Computed values

We ran optB88-vdW//rev-vdW-DF2 on SiH3Cl on the Ru/Si-terminated CsCl-type RuSi(110) surface (remark: the same calculation in rev-vdW-DF2 missed its lab check on binding energies; some starts fell apart, so it may be short-lived) and found that its ΔG of adsorption at 200 °C and a pressure of 10 Pa, harmonic adsorbate model is -0.29 eV, its ΔG of adsorption at 300 °C and a pressure of 10 Pa, harmonic adsorbate model is -0.05 eV and its ΔG of adsorption at 400 °C and a pressure of 10 Pa, harmonic adsorbate model is 0.20 eV. We ran rev-vdW-DF2 on the decomposition of surface-bound ZnF2 to surface-bound ZnF and fluorine adatom on Ir(111) (remark: this method missed its lab check) and found that its activation energy (E_a) relative to the adsorbed reactant state is 0.15 eV and its transition-state energy relative to the gas-phase reactant is -1.20 eV. We ran DFT-HSE06 on a Vac_Mg center in magnesia (MgO) [Fm-3m, cubic] (charge -1, spin 1/2, about C4v symmetry, nucleus: O with 5 Mg at 2.14 to 2.22 Å, with the most spin) (remark: HSE06, which gave the structure, may spread the hole too far) and found that its isotropic part of the ¹⁷O hyperfine tensor is -47.4 MHz, its anisotropic ¹⁷O hyperfine coupling constant b (A∥ = a + 2b) is -114 MHz, its ¹⁷O NQCC is -14.3 MHz, its asymmetry parameter of the electric-field-gradient (EFG) tensor is 0.00, its Voronoi atomic spin population ρ is 0.766 electrons and its site-projected net spin of s character (PAW sphere) is 0.012 electrons. When a pair of neutral Mg and Ru atoms in vacuum (stationary Mg atom bombarded by Ru at the stated lab energy, classical treatment, repulsive wall only, lowest state found) is calculated with scalar-relativistic r²SCAN (remark: not checked against measurements), the nuclear contribution to the stopping cross section at 516 eV is 569 eV Å², the nuclear contribution to the stopping cross section at 1548 eV is 1010 eV Å², the nuclear contribution to the stopping cross section at 5158 eV is 1650 eV Å² and the nuclear contribution to the stopping cross section at 15475 eV is 2360 eV Å². We ran DFT-HSE06 on interstitial Fe in beta-Si3N4 [P63/m] (charge +2, spin 2, about Ci symmetry, nucleus: Si with 4 N at 1.70 to 1.77 Å, 2.83 Å from the atom with the most spin, mean of 2 alike, the lower in isotropic coupling's size of 2 such) (remark: the isotropic part lacks core polarization) and found that its ²⁹Si HFC A_xx (principal value of smallest magnitude) is 0.81 MHz, its middle principal silicon-29 HFC value by magnitude is 0.84 MHz and its ²⁹Si principal hyperfine coupling constant of largest magnitude is -1.10 MHz. We ran DFT-r2SCAN on an In atom (bonded to 5 O; 3.04 Å from the defect) at interstitial H (charge +1; as a hydroxyl; nearest metals In at 2.5 Å, Ga at 2.6 Å, Ga at 2.7 Å, Zn at 2.7 Å and In at 3.0 Å) in glassy InGaZnO4 (remark: not checked against measurements; a learned potential made the glass; without the cell's charged background, about 0.2 eV higher per unit of positive charge; with the core hole its sign may differ) and found that its initial-state In 1s binding energy relative to the average for indium in the defect-free film is 0.18 eV and its In 1s BE shift (initial state only, same atom, defective minus pristine) is 0.16 eV. We ran PBE0-D3(BJ)/SMD//B3LYP-D4 on HF2⁻-mediated Si–O bond breaking with NH4⁺ participation in the SiO2 model compound SiF3-OSiH3 in water (explicit solvation by 3 extra waters, 1 molar etchant in preassociated form, associative channel) (remark: this method missed its lab check; the change with temperature is unreliable) and found that its lg(k/s⁻¹) per bond from Eyring theory at 80 °C and c(preassociated etchant) = 1 mol/L is 7.1. We ran RPBE on r²SCAN+rVV10 geometries on Ga (single atom) / free-standing pristine 1L 1T-HfSe2 (remark: not checked against measurements; may not be converged) and found that its penetration barrier through the sheet from the landing site is 3.41 eV. When Ru(0001) precovered with 1/4 ML O in hcp hollow sites (2×2) after adsorption of 11.9 Cl atoms per nm² (cell area 1.01 nm²) is calculated with r²SCAN+rVV10 (remark: a rebuilt layer, which a real surface needn't reach), the back bonds broken per computational cell is 15. When Ti on Hf's site in HfO2 [Pca21] (net spin 0 μB at charge 0 and 1 μB at charge -1) is calculated with DFT-HSE06 (remark: such energies were too low in their lab check), the E_em for electron capture at q = 0 (vertical, if radiative) is 1.25 eV, the vertical photoionization energy for electron emission from charge state -1 is 3.43 eV, the vertical emission energy for radiative hole capture at charge state -1 is 2.66 eV and the vertical photoionisation energy for hole release from charge state 0 is 4.84 eV. We ran RPBE on r²SCAN geometries on Li migration by the vacancy mechanism in TiN [Fm-3m] (on Ti's site, paired with a vacancy of Ti) (remark: not checked against measurements) and found that its E_b(solute–vacancy), with E_b > 0 for attraction is -0.05 eV. We ran DFT-PBEsol on the step along [010] on the (100) surface of Cu [Fm-3m] (unreconstructed, one layer high, from the vicinal (501) surface with terraces 8.9 Å wide, for the Cu atom with 9 neighbours within 3.03 Å) and found that its displacement Δz from the ideal bulk site along the outward normal of the vicinal surface is 0.03 Å, its mean signed deviation of bond lengths from their bulk values is -0.3 % and its centre of the occupied d band (ε_d − E_F) is -2.54 eV. We ran LAK on r²SCAN geometries on an O atom (neighbours Ga at 1.84 Å (which has 3 O), Zn at 1.96 Å (4 O), Zn at 1.97 Å (4 O), Zn at 2.16 Å (4 O); 2.79 Å from the defect) at an O vacancy (charge +1; the missing O was bonded to 2 Ga and 2 Zn; nearest metals Ga at 1.8 Å, Ga at 1.9 Å, Zn at 2.5 Å, Zn at 2.7 Å and Zn at 3.3 Å) in a-InGaZnO (In:Ga:Zn = 1:1:4) (remark: a learned potential made the glass; it may ionize in a larger cell; this form is never the stable one in HSE06) and found that its spin-up minus spin-down s-electron count in the atomic PAW sphere is 0.006 electrons and its on-site p spin magnetisation within the PAW radius is 0.052 electrons. When a Nb_W center in 2H-tungsten diselenide (2H polytype, at the measured lattice, charge -1, atom: Se with 2 W at 2.53 Å and 1 Nb at 2.56 Å, 2.6 Å from the defect) is calculated with DFT-r2SCAN, the net Bader charge on Se in the ground state is -0.62 e and the change in Se Bader charge relative to the perfect crystal is -0.08 e. When the gas-phase reaction Si(OtBu)4 → Si(OH)(OtBu)3 + Me2C=CH2 is calculated with ωB97M(2)//PBE0-D3(BJ) (remark: not checked against measurements), the ΔH‡_298K for a single step is 234.6 kJ mol⁻¹. When the gas-phase ion-pair formation e⁻ + AlMe2(OMe) → AlMe2⁺ + OCH3⁻ + e⁻ is calculated with PBE0-D3(BJ)//ωB97X-D3(BJ) (remark: not checked against measurements), the 0 K thermochemical limit for the reaction is 9.53 eV. We ran r²SCAN ΔSCF on r²SCAN+rVV10 geometries on a surface O atom (bonded to 2 Al, and to Si of the adsorbate; accepting an H bond from O; 0.2 Å above the adsorbate-free surface's top heavy atom) beside the adsorbed product of the step O-H* + SiPh(OMe)3 → O-SiPh(OMe)2* + MeOH on hydroxylated (0001) surface of α-Al2O3 with a bridging OH density of 15.3 nm⁻² (at a coverage of 0.73/nm²) (remark: its lab check passed, but had no case like this; the product may have lower forms) and found that its binding energy E_b of the oxygen 1s level with respect to the vacuum level of the surface without adsorbates (calibrated to one measured line) is 535.27 eV, its O 1s CLS relative to the substrate component is 1.03 eV, its initial-state term of ΔE_B(O 1s) relative to the substrate line is 0.81 eV and its O 1s core-level shift from the substrate line (final-state part only) is 0.22 eV. When O-vacancy defect near the interface of an amorphous HfO2 film on amorphous InGa3Zn2O8 (0.7 angstroms inside the InGa3Zn2O8 (amorphous) from interface 2) is calculated with TASK (remark: one site in one model; a metastable level in HSE06; the glass itself may hold the carrier; the same calculation in HSE06 missed its lab check), the thermodynamic transition level ε(+1/0) relative to the valence band maximum of amorphous InGa3Zn2O8 is 2.08 eV. When a P_i center in 4H-silicon carbide (polytype 4H, defect charge +1, defect conc. 1E20/cm3, excl. free-carrier scattering) is calculated with r²SCAN + T-matrix and Boltzmann transport (remark: this method missed its lab check on dopants that give free carriers; the defect's scattering is probably a little low), the 300 K lattice thermal conductivity k_⊥c is 164 W/mK and the c-axis lattice thermal conductivity κ_L at 300 K is 144 W/mK. We ran PW6B95-D3(BJ)//ωB97X-D3(BJ) on the ligand-exchange pathway from SiHCl3 + SiH2Cl2 to SiCl4 + SiH3Cl in the gas phase (remark: not checked against measurements) and found that its singlet TS enthalpy relative to isolated reactants (T = 298 K) is 175.5 kJ mol⁻¹. We ran ωB97M(2)//PBE0-D3(BJ) on the gas-phase reaction GeCpCl3 → GeCpCl2 + Cl and found that its bond dissociation enthalpy (BDE) at 298 K is 389.7 kJ mol⁻¹. When the 1:1 reaction of aqueous [MoO4]²⁻ with dissolved C2H4O2 yielding [MoO3(C2H3O2)(OH)]²⁻ (ligand, in any protonation state: acetate) is calculated with LC-ωPBE-D3(BJ)/SMD//B3LYP-D4 with no outer waters (remark: not checked against measurements, and ωB97M-V/SMD's mean absolute error on binding constants is 8.1 log units), the common logarithm of the reaction equilibrium constant at 25 °C is -2.8. We ran transition-state theory on optB88-vdW//r²SCAN+rVV10 on the reaction Ru(EtCp)2 → Ru(EtCp)* + EtCp* (Ru(EtCp)2 = bis(ethylcyclopentadienyl)ruthenium) at a full inhibitor layer of (dimethylamino)trimethylsilane (bound by SiMe3(NMe2) → SiC5H14N* + ½ H2; 2.0 per nm²), less one molecule per cell, on pristine Co(0001) (surface cell area 1.47 nm², p = 10 Pa) (remark: not checked against measurements; from a constrained structure, not a true saddle; the product can fall back, so it assumes a further step that takes 1 s; with estimated vibrations) and found that its log10(r_net / s⁻¹) per site at 150 °C, competing reactions neglected is -0.1, its log10(r_net / s⁻¹) per site at 250 °C, competing reactions neglected is 1.6 and its log10(r_net / s⁻¹) per site at 350 °C, competing reactions neglected is 1.0. We ran DD-r²SCAN + one-dimensional multiphonon theory with HSE06 coupling on a vacancy of Hf in HfSiO4 [I41/amd] (net spin 2 μB at charge +2 and 1 μB at charge +1, in a metastable form at charge +1) (remark: from an extrapolated curve; such values missed their lab check badly, and real capture can be far faster) and found that its direct nonradiative multiphonon hole capture cross section at T = 300 K, initial charge state +1 is 1.5e-18 cm². We ran DFT (LDA) on Li-P co-doped wurtzite GaN with 12.5% Li and 12.5% P on the cation sites (zero external stress, random alloy modelled by one Ga36Li6P6N48 SQS) (remark: not checked against measurements) and found that its a-axis lattice parameter is 3.125 Å and its lattice parameter c is 5.115 Å. We ran CCSD(T)//ωB97X-D3(BJ) on the gas-phase ion-pair formation e⁻ + GaHMe2 → GaHMe⁺ + CH3⁻ + e⁻ (remark: not checked against measurements) and found that its 0 K thermochemical limit for the reaction is 9.64 eV. When the reaction Cl* + H* → HCl(g) (recombinative desorption) with one atom from each of two neighbouring top atoms that aren't dimerised (GeH-Cl and GeH-H) on Ge(001)-2×1:H (otherwise fully H-covered) at −1.5% in-plane strain (surface supercell of 2.48 nm²) is calculated with r²SCAN+rVV10, the ΔE_ZPE of activation is -0.13 eV and the zero-point energy correction to the reaction energy to the separated products is -0.06 eV. We ran r²SCAN+rVV10 on the reaction O-H* + Si2H6 → O-SiH2(SiH3)* + H2 (first ligand exchange) on OH-functionalized amorphous SiO2 (4.1 groups/nm²) (simulation cell of area 1.45 nm²) (remark: one patch of a glass that a learned potential made) and found that its energy of the slab's highest occupied state with respect to vacuum prior to reaction is -8.14 eV, its slab LUMO energy relative to vacuum before the reaction step is -1.94 eV, its μ_z(TS) − μ_z(initial surface) per cell with z pointing out of the surface is -0.07 e Å and its TS partial charge on the reacting Si atom (Hirshfeld partitioning) is 0.26 e. When β-Ga2O3 (C2/m) with Lu on 8.33% of the Ga sites (3.2×10²¹ cm⁻³) (periodic array of neutral dopants, site beside 6 O, at the undoped r2SCAN lattice, no spin-orbit coupling) is calculated with LAK on r²SCAN geometries (remark: not checked against measurements), the E_V(doped) − E_V(undoped) with the host cores aligned is -0.056 eV, the valence-band-edge spectral weight after doping is 94 %, the lutetium character of the valence band edge is 0.4 %, the E_C(doped) − E_C(undoped) with the host cores aligned is 0.249 eV, the spectral weight retained by the conduction band edge is 93 % and the Lu share of the CB edge is 2.4 %. When clean IrO2(110) with adsorbed AlCl3 (not dissociated, surface concentration 0.83E14 cm-2) is calculated with rev-vdW-DF2 (remark: the same calculation in r2SCAN+rVV10 missed its lab check; partly dissociated, with a bond stretched by over 18%; the thin slab distorts; counts from the monomer, though the vapour can be largely dimers), the ΔE_ads (negative means binding) is -3.77 eV. When gaseous IrH2F2⁻ (singlet, anion of: difluorodihydridoiridium) is calculated with r²SCAN-D4//ωB97X-D3(BJ), the singlet–triplet splitting ΔE_ST (triplet minus singlet, no ZPE) is 0.24 eV. When wurtzite Al0.67Sc0.33N with Ga on 16.7% of the cation sites ((0001) film at -2% biaxial strain, one quasi-random Al24Sc16Ga8N48 cell, lowest unconstrained path found for polarization reversal in 48 formula units) is calculated with r²SCAN+rVV10 (remark: not checked against measurements), the ΔE_sw (switching barrier) is 77.5 meV per formula unit.